Calculated properties

formula & symmetry & case & functional & remark & result \\
\hline
monoclinic perovskite bismuth scandium oxide & - & - & HSE06 & - & calculated band gap E$_g$ 3.98 eV \\
ThIr$_2$B$_2$C & I4/mmm, tetragonal & - & r2SCAN & - & ρ$_{ph}$(300 K) along the best-conducting direction (r2SCAN) 16.26 μΩ·cm; maximum-to-minimum directional resistivity ratio from the r²SCAN functional 1.1; phonon-limited resistivity at 77 K from the Ziman formula (r2SCAN) 2.24 μΩ·cm; r2SCAN relative temperature coefficient of the electron-phonon resistivity, d(ln ρ)/dT, at 300 K 0.411 % per K; Drude relaxation time at 300 K (r2SCAN) 16.8 fs; r2SCAN plasma frequency 4.09 eV \\
Li$_2$MgH$_4$ & I4/mmm, tetragonal & - & a fit to the RPA's screening (on r2SCAN's bands) & - & screening wave vector 1.15 Å⁻¹ \\
rubidium dibromoiodate & P2$_1$/m, monoclinic & - & r2SCAN+rVV10 & - & atomic volume 37.9 Å³ per atom \\
Na$_2$Si(O$_2$)$_3$ & P321, trigonal & - & HSE06 & - & atomic volume 12.2 Å³ per atom \\
Zn$_3$PICl$_2$ & Pm, monoclinic & - & HSE06 & - & calculated band gap E$_g$ 2.85 eV \\
ScNiAl$_4$ & Cmcm, orthorhombic & - & r2SCAN & - & atomic volume 16.0 Å³ per atom \\
Bi$_2$SnTe$_2$F & P$\bar{3}$m1, trigonal & - & r2SCAN & - & ρ 7.09 g/cm3; decomposition energy ΔE$_d$ (compound minus competing phases) 118 meV atom⁻¹; E$_{coh}$ 2.85 eV per atom \\
Al$_3$CrO$_4$(OH)$_4$ & R3m, rhombohedral & - & r2SCAN+U+rVV10 & - & ρ 3.44 g/cm3; decomposition energy ΔE$_d$ (compound minus competing phases) 30 meV atom⁻¹ \\
Cs$_2$Al$_2$O$_3$(O$_2$) & C2/m, monoclinic & gap: G0W0 & the Bethe-Salpeter equation (on r2SCAN's bands) & - & BSE binding energy of the lowest singlet exciton 2.625 eV; energy offset ΔE of the lowest optically bright exciton from the lowest singlet state 2387 meV; energy spacing from the lowest singlet exciton (S$_1$) to the first nondark one 0.000 meV; total oscillator strength of the lowest bright exciton 0.14 per nm³; polarization-maximized oscillator strength of the lowest bright excitonic transition 0.4 per nm³; exciton singlet–triplet splitting 1139.0 meV \\
Ti$_3$Mo$_2$Si$_3$N & P6$_3$/mcm, hexagonal & - & PBEsol, quasi-harmonic to first order & - & α$_L$ (directional mean, 300 K, PBEsol) 6.8 ppm/°C; PBEsol mean coefficient of linear thermal expansion (CLTE) between 300 and 1000 K 7.7 ppm/°C; thermodynamic Gruneisen parameter γ$_{th}$ from PBEsol at T = 300 K 1.58; PBEsol thermal pressure coefficient at 300 K 4.19 MPa/K \\
rubidium tantalate & R$\bar{3}$, rhombohedral & - & r2SCAN & - & ε$_{inf}$ 3.36; wavenumber of the lowest optical phonon at the Γ point 83 1/cm; ω$_{max}$(Γ) with LO–TO splitting 791 1/cm \\
Ca$_4$PtO$_6$ & R$\bar{3}$c, rhombohedral & - & r2SCAN & - & net magnetization 0.00 μB/atom \\
PtCdSn & P4/nmm & - & r2SCAN & - & atomic volume 22.0 Å³ per atom \\
Nb$_3$B$_4$ & Immm, orthorhombic & - & anisotropic Eliashberg theory in r2SCAN & - & superconducting transition temperature from anisotropic Eliashberg theory with the r2SCAN functional 0.3 K \\
SmMgCuAs$_2$ & P3m1, trigonal & temperature: 300 & Boltzmann equation in PET-OMat, on a structure that the potential relaxed and DFT didn't & - & proportion of lattice thermal conductivity due to interband phonon tunnelling at 300 K (Boltzmann transport, machine-learned interatomic potential) 8 %; 4-phonon scattering normalised by total scattering for heat-transporting modes at 300 K (phonon Boltzmann equation, MLFF) 20 %; κ-weighted median phonon MFP (MLIP, BTE, 300 K) 13.7 nm \\
Mg$_2$PtCd & Fm$\bar{3}$m, cubic & - & r2SCAN & - & ΔH$_f$ -0.53 eV per atom \\
Li$_7$Mn$_2$O$_2$F$_7$ & I4/mmm, tetragonal & - & r2SCAN+U & - & maximum local magnetic moment 4.12 μB; saturation magnetisation μ_0M_s 0.00 T; energetic preference for ferromagnetism over the lowest-lying alternative ordering -78 meV per magnetic atom \\
Zr3AlN & Cmcm & - & r2SCAN & - & atomic volume 17.5 Å³ per atom \\
Ge3Te2I2 & R-3m & - & HSE06 & - & calculated band gap E$_g$ 1.10 eV \\
Pd$_2$TeSe$_6$ & R$\bar{3}$, rhombohedral & wavelength: 633, thickness: 10 & r2SCAN & - & b* color value (+ yellow, − blue) 4; chroma 5; solar absorption efficiency of a flat surface 23 %; luminous transmittance in daylight (10 nm film) 17 %; hyperbolic bandwidth 0.00 eV; reflectance difference between polarizations at 633 nm 4 points \\
BeAlB & F$\bar{4}$3m, cubic & - & r2SCAN & - & atomic volume 10.1 Å³ per atom \\
LuPt$_2$Si & P6$_3$/mmc, hexagonal & wavelength: 633, thickness: 10 & PBEsol, for the best-conducting or the mean polarisation & above a zero of ε1 at 2.35 eV that is too damped to count & lowest plasmon energy for the most conductive or the average polarisation 14.96 eV \\
La$_3$O$_4$Br & Amm2, orthorhombic & - & r2SCAN & - & ΔH$_f$ -3.52 eV per atom \\